RPBE//rev-vdW-DF2 run on reaction RuF5(g) + 5/2 CH3CH(CH3)OH(g) → Ru(s) + 5/2 CH3C(CH3)O(g) + 5 HF(g), per Ru atom deposited (remark: this method missed its lab check, putting depositions too far uphill) finished: reaction energy (electronic) = -2.69 eV, Gibbs reaction energy at 200 °C, all gases at 1 bar each = -5.71 eV, Gibbs reaction energy at 300 °C, all gases at 1 bar each = -6.28 eV, Gibbs reaction energy at 400 °C, all gases at 1 bar each = -6.85 eV
r²SCAN+rVV10//rev-vdW-DF2 run on reaction WCl5(g) + 3/2 Si3H8(g) → WSi2(s) + 5/2 SiCl2(g) + 6 H2(g) (remark: this method missed its lab check, putting depositions too far uphill) finished: reaction energy (electronic) = -0.66 eV, Gibbs reaction energy at 200 °C, all gases at 1 bar each = -4.20 eV, Gibbs reaction energy at 300 °C, all gases at 1 bar each = -4.86 eV, Gibbs reaction energy at 400 °C, all gases at 1 bar each = -5.52 eV
RPBE//rev-vdW-DF2 run on reaction Ni(CH2CHCH2)Cp(g) + SiH3CH3(g) → NiSi(s) + CpH(g) + CH3CHCH2(g) + 1/2 H2(g) + CH3(g) (remark: this method missed its lab check, putting depositions too far uphill) finished: reaction energy (electronic) = 0.02 eV, Gibbs reaction energy at 200 °C, all gases at 1 bar each = -1.02 eV, Gibbs reaction energy at 300 °C, all gases at 1 bar each = -1.23 eV, Gibbs reaction energy at 400 °C, all gases at 1 bar each = -1.44 eV
optB88-vdW//rev-vdW-DF2 run on reaction IrCl(CO)3(g) + 1/6 B2H6(g) → Ir(s) + 1/3 BCl3(g) + 3 CO(g) + 1/2 H2(g) (remark: this method missed its lab check, putting depositions too far uphill) finished: reaction energy (electronic) = 1.49 eV, Gibbs reaction energy at 200 °C, all gases at 1 bar each = -0.40 eV, Gibbs reaction energy at 300 °C, all gases at 1 bar each = -0.74 eV, Gibbs reaction energy at 400 °C, all gases at 1 bar each = -1.09 eV
r²SCAN+rVV10//rev-vdW-DF2 run on reaction 3 Mo(CO)6(g) + 2 SiH2Cl2(g) → Mo3Si(s) + SiCl4(g) + 18 CO(g) + 2 H2(g) (remark: this method missed its lab check, putting depositions too far uphill) finished: reaction energy (electronic) = 14.24 eV, Gibbs reaction energy at 200 °C, all gases at 1 bar each = 2.62 eV, Gibbs reaction energy at 300 °C, all gases at 1 bar each = 0.42 eV, Gibbs reaction energy at 400 °C, all gases at 1 bar each = -1.75 eV
optB88-vdW//rev-vdW-DF2 run on reaction 6 Al(N(CH3)2)3(g) + 1/2 [ScI3]2(g) → Al3Sc(s) + 3 AlI(g) + 18 CH3NCH2(g) + 9 H2(g) (remark: this method missed its lab check, putting depositions too far uphill) finished: reaction energy (electronic) = 31.29 eV, Gibbs reaction energy at 200 °C, all gases at 1 bar each = 11.05 eV, Gibbs reaction energy at 300 °C, all gases at 1 bar each = 7.53 eV, Gibbs reaction energy at 400 °C, all gases at 1 bar each = 3.98 eV
r²SCAN+rVV10//rev-vdW-DF2 run on reaction Rh(CH2CHCHCH2)Cp(g) + 9 NH3(g) → Rh(s) + 9 HCN(g) + 29/2 H2(g) (remark: this method missed its lab check, putting depositions too far uphill) finished: reaction energy (electronic) = 20.15 eV, Gibbs reaction energy at 200 °C, all gases at 1 bar each = 8.23 eV, Gibbs reaction energy at 300 °C, all gases at 1 bar each = 6.43 eV, Gibbs reaction energy at 400 °C, all gases at 1 bar each = 4.59 eV
rev-vdW-DF2 run on reaction 3 Rh(Me-amd)(CO)2(g) + 4 SiH4(g) → Rh3Si4(s) + 9/4 HMe-amd(g) + 3/4 CH3NCCH2(g) + 3/4 HCN(g) + 6 CO(g) + 8 H2(g), HMe-amd: N,N'-dimethylacetamidine, Me-amd: N,N'-dimethylacetamidinate (remark: this method missed its lab check, putting depositions too far uphill) finished: reaction energy (electronic) = -0.14 eV, Gibbs reaction energy at 200 °C, all gases at 1 bar each = -7.20 eV, Gibbs reaction energy at 300 °C, all gases at 1 bar each = -8.53 eV, Gibbs reaction energy at 400 °C, all gases at 1 bar each = -9.87 eV
r²SCAN+rVV10//rev-vdW-DF2 run on reaction Ir(EtCp)(cod)(g) + SiCl4(g) + 9/2 H2(g) → IrSi(s) + cyclo[C(CHCH3)CHCHCHCH](g) + 2 C2H4(g) + C2H2(g) + 2 CH4(g) + 4 HCl(g), cod: 1,5-cyclooctadiene (remark: this method missed its lab check, putting depositions too far uphill) finished: reaction energy (electronic) = 3.91 eV, Gibbs reaction energy at 200 °C, all gases at 1 bar each = 0.54 eV, Gibbs reaction energy at 300 °C, all gases at 1 bar each = -0.17 eV, Gibbs reaction energy at 400 °C, all gases at 1 bar each = -0.87 eV
r²SCAN+rVV10//rev-vdW-DF2 run on reaction MoF5(g) + 5/3 NH3(g) → Mo(s) + 5/6 N2(g) + 5 HF(g), per Mo atom deposited (remark: this method missed its lab check, putting depositions too far uphill) finished: reaction energy (electronic) = 2.51 eV, Gibbs reaction energy at 200 °C, all gases at 1 bar each = 0.46 eV, Gibbs reaction energy at 300 °C, all gases at 1 bar each = 0.07 eV, Gibbs reaction energy at 400 °C, all gases at 1 bar each = -0.32 eV
rev-vdW-DF2 run on the reaction Ru(C6H6)(chd)(g) + AlCl3(g) + 1/2 H2(g) → RuAl(s) + 2 C6H6(g) + 3 HCl(g), chd: 1,3-cyclohexadiene (remark: this method missed its lab check, putting depositions too far uphill) finished: reaction energy (electronic) = 0.71 eV, Gibbs reaction energy at 200 °C, all gases at 1 bar each = -1.13 eV, Gibbs reaction energy at 300 °C, all gases at 1 bar each = -1.46 eV, Gibbs reaction energy at 400 °C, all gases at 1 bar each = -1.80 eV
RPBE//rev-vdW-DF2 run on reaction Ti(N(CH3)2)4(g) + 3/2 [AlCl3]2(g) + 5/2 H2(g) → Al3Ti(s) + 4 CH3NCH2(g) + 9 HCl(g) (remark: this method missed its lab check, putting depositions too far uphill) finished: reaction energy (electronic) = 14.03 eV, Gibbs reaction energy at 200 °C, all gases at 1 bar each = 7.83 eV, Gibbs reaction energy at 300 °C, all gases at 1 bar each = 6.69 eV, Gibbs reaction energy at 400 °C, all gases at 1 bar each = 5.55 eV
optB88-vdW//rev-vdW-DF2 run on reaction Ni(CH2CHCH2)Cp(g) + 3 AlH3(N(CH3)3)(g) → NiAl3(s) + 3/2 CpH(g) + 3 N(CH3)3(g) + 4 H2(g) + 1/2 CH4(g) (remark: this method missed its lab check, putting depositions too far uphill) finished: reaction energy (electronic) = -1.89 eV, Gibbs reaction energy at 200 °C, all gases at 1 bar each = -4.87 eV, Gibbs reaction energy at 300 °C, all gases at 1 bar each = -5.46 eV, Gibbs reaction energy at 400 °C, all gases at 1 bar each = -6.05 eV
optB88-vdW//rev-vdW-DF2 run on reaction Ru(chd)(CO)3(g) + 3 [AlH(CH3)2]2(g) → RuAl6(s) + chd(g) + 3 CO(g) + 6 CH3(g) + 6 CH4(g), chd: 1,3-cyclohexadiene (remark: this method missed its lab check, putting depositions too far uphill) finished: reaction energy (electronic) = 9.88 eV, Gibbs reaction energy at 200 °C, all gases at 1 bar each = 2.21 eV, Gibbs reaction energy at 300 °C, all gases at 1 bar each = 0.70 eV, Gibbs reaction energy at 400 °C, all gases at 1 bar each = -0.78 eV
optB88-vdW//rev-vdW-DF2 run on reaction 8/3 MoSi2(s) + Mo(CO)6(g) → 3 SiO2(s) + 11/3 MoC(s) + 7/3 SiC(s) (remark: this method missed its lab check, putting depositions too far uphill) finished: reaction energy (electronic) = -17.06 eV, Gibbs reaction energy at 200 °C, all gases at 1 bar each = -15.00 eV, Gibbs reaction energy at 300 °C, all gases at 1 bar each = -14.56 eV, Gibbs reaction energy at 400 °C, all gases at 1 bar each = -14.13 eV
rev-vdW-DF2 run on the reaction Ti(C6H6)2(g) + 2 Al(CH3)2Cl(g) + 39/2 H2(g) → TiAl(s) + Al(CH3)Cl2(g) + 15 CH4(g) (remark: this method missed its lab check, putting depositions too far uphill) finished: reaction energy (electronic) = -15.26 eV, Gibbs reaction energy at 200 °C, all gases at 1 bar each = -8.91 eV, Gibbs reaction energy at 300 °C, all gases at 1 bar each = -8.21 eV, Gibbs reaction energy at 400 °C, all gases at 1 bar each = -7.45 eV
optB88-vdW//rev-vdW-DF2 run on reaction Rh(cod)Cp(g) → Rh(s) + 35/4 C(s) + 17/4 CH4(g), cod: 1,5-cyclooctadiene (remark: this method missed its lab check, putting depositions too far uphill) finished: reaction energy (electronic) = -5.50 eV, Gibbs reaction energy at 200 °C, all gases at 1 bar each = -7.78 eV, Gibbs reaction energy at 300 °C, all gases at 1 bar each = -8.20 eV, Gibbs reaction energy at 400 °C, all gases at 1 bar each = -8.61 eV
optB88-vdW//rev-vdW-DF2 run on reaction Ni(tmeda)Cl2(g) + 5/6 Si3H8(g) → NiSi2(s) + tmeda(g) + 1/2 SiCl4(g) + 10/3 H2(g), tmeda: tetramethylethylenediamine (remark: this method missed its lab check, putting depositions too far uphill) finished: reaction energy (electronic) = -2.07 eV, Gibbs reaction energy at 200 °C, all gases at 1 bar each = -3.88 eV, Gibbs reaction energy at 300 °C, all gases at 1 bar each = -4.21 eV, Gibbs reaction energy at 400 °C, all gases at 1 bar each = -4.54 eV
RPBE//rev-vdW-DF2 run on reaction 5 Al(CH3CH(CH2)CH3)3(g) + 2 Ni(CH2CHCH2)2(g) → Ni2Al3(s) + 2 Al(CH3CH(CH2)CH3)2(CH2CHCH2)(g) + 11 CH3C(CH2)CH3(g) + 2 CH3CCH(g) + 13/2 H2(g) (remark: this method missed its lab check, putting depositions too far uphill) finished: reaction energy (electronic) = 3.89 eV, Gibbs reaction energy at 200 °C, all gases at 1 bar each = -8.13 eV, Gibbs reaction energy at 300 °C, all gases at 1 bar each = -10.26 eV, Gibbs reaction energy at 400 °C, all gases at 1 bar each = -12.39 eV
optB88-vdW//rev-vdW-DF2 run on reaction Pt(CH3)2(CO)2(g) → Pt(s) + 2 CO(g) + 2 CH3(g) (remark: this method missed its lab check, putting depositions too far uphill) finished: reaction energy (electronic) = 4.02 eV, Gibbs reaction energy at 200 °C, all gases at 1 bar each = 1.71 eV, Gibbs reaction energy at 300 °C, all gases at 1 bar each = 1.30 eV, Gibbs reaction energy at 400 °C, all gases at 1 bar each = 0.89 eV
optB88-vdW//rev-vdW-DF2 run on reaction Ta((CH3)3CN)(N(CH3)2)3(g) + 2 SiH3N(CH3)2(g) → TaSi2(s) + CH3C(CH2)CH3(g) + 4 CH3NCH2(g) + 2 HCN(g) + 15/2 H2(g) (remark: this method missed its lab check, putting depositions too far uphill) finished: reaction energy (electronic) = 9.75 eV, Gibbs reaction energy at 200 °C, all gases at 1 bar each = 0.75 eV, Gibbs reaction energy at 300 °C, all gases at 1 bar each = -0.80 eV, Gibbs reaction energy at 400 °C, all gases at 1 bar each = -2.36 eV
optB88-vdW//rev-vdW-DF2 run on reaction 13 NiSi(s) + Ni(CO)4(g) → 7 Ni2Si(s) + 2 SiO2(s) + 4 SiC(s) (remark: this method missed its lab check, putting depositions too far uphill) finished: reaction energy (electronic) = -12.99 eV, Gibbs reaction energy at 200 °C, all gases at 1 bar each = -11.25 eV, Gibbs reaction energy at 300 °C, all gases at 1 bar each = -10.92 eV, Gibbs reaction energy at 400 °C, all gases at 1 bar each = -10.56 eV
optB88-vdW//rev-vdW-DF2 run on the reaction 2 Co(CO)4(g) + 1/2 Si2Cl6(g) + 3/2 H2(g) → Co2Si(s) + 8 CO(g) + 3 HCl(g) (remark: this method missed its lab check, putting depositions too far uphill) finished: reaction energy (electronic) = 5.77 eV, Gibbs reaction energy at 200 °C, all gases at 1 bar each = 0.90 eV, Gibbs reaction energy at 300 °C, all gases at 1 bar each = -0.03 eV, Gibbs reaction energy at 400 °C, all gases at 1 bar each = -0.95 eV
r²SCAN+rVV10//rev-vdW-DF2 run on net ALD reaction TiF4(g) + 4/3 Si3H8(g) → TiSi2(s) + 16/3 H2(g) + 2 SiF2(g) (remark: this method missed its lab check, putting depositions too far uphill) finished: reaction energy (electronic) = 1.95 eV, Gibbs reaction energy at 200 °C, all gases at 1 bar each = -0.96 eV, Gibbs reaction energy at 300 °C, all gases at 1 bar each = -1.51 eV, Gibbs reaction energy at 400 °C, all gases at 1 bar each = -2.05 eV
rev-vdW-DF2 run on reaction Ir(Me-amd)(CO)2(g) → Ir(s) + 11/4 C(s) + CO2(g) + N2(g) + 9/4 CH4(g), Me-amd: N,N'-dimethylacetamidinate (remark: this method missed its lab check, putting depositions too far uphill) finished: reaction energy (electronic) = -2.71 eV, Gibbs reaction energy at 200 °C, all gases at 1 bar each = -4.66 eV, Gibbs reaction energy at 300 °C, all gases at 1 bar each = -5.02 eV, Gibbs reaction energy at 400 °C, all gases at 1 bar each = -5.37 eV
rev-vdW-DF2 run on reaction 2 WO2Cl2(g) → W(s) + WOCl4(g) + 3/2 O2(g) (remark: this method missed its lab check, putting depositions too far uphill) finished: reaction energy (electronic) = 7.51 eV, Gibbs reaction energy at 200 °C, all gases at 1 bar each = 7.29 eV, Gibbs reaction energy at 300 °C, all gases at 1 bar each = 7.25 eV, Gibbs reaction energy at 400 °C, all gases at 1 bar each = 7.21 eV
optB88-vdW//rev-vdW-DF2 run on conversion of PtCl2(CO)2(g) + 2 SiH4(g) into PtSi(s) + SiCl2(g) + 2 CO(g) + 4 H2(g) (remark: this method missed its lab check, putting depositions too far uphill) finished: reaction energy (electronic) = -0.45 eV, Gibbs reaction energy at 200 °C, all gases at 1 bar each = -3.09 eV, Gibbs reaction energy at 300 °C, all gases at 1 bar each = -3.59 eV, Gibbs reaction energy at 400 °C, all gases at 1 bar each = -4.09 eV
optB88-vdW//rev-vdW-DF2 run on reaction Ir(acac)(CO)2(g) + AlH(CH3)2(g) → IrAl(s) + CH3C(O)CHCCH2(g) + 1/3 CH3CCH(g) + 3 CO(g) + 10/3 H2(g), acac: acetylacetonate (remark: this method missed its lab check, putting depositions too far uphill) finished: reaction energy (electronic) = 3.81 eV, Gibbs reaction energy at 200 °C, all gases at 1 bar each = -0.46 eV, Gibbs reaction energy at 300 °C, all gases at 1 bar each = -1.20 eV, Gibbs reaction energy at 400 °C, all gases at 1 bar each = -1.94 eV
RPBE//rev-vdW-DF2 run on reaction 2 Ni(iPr-dad)2(g) + 1/2 Si2Cl6(g) → Ni2Si(s) + 2 iPr-dad(g) + 2 CH3CHCH2(g) + 2 CH2CCH2(g) + 4 HCN(g) + 5/2 H2(g) + 3 HCl(g), iPr-dad: 1,4-diisopropyl-1,4-diazabutadiene (remark: this method missed its lab check, putting depositions too far uphill) finished: reaction energy (electronic) = 9.21 eV, Gibbs reaction energy at 200 °C, all gases at 1 bar each = -2.63 eV, Gibbs reaction energy at 300 °C, all gases at 1 bar each = -4.76 eV, Gibbs reaction energy at 400 °C, all gases at 1 bar each = -6.88 eV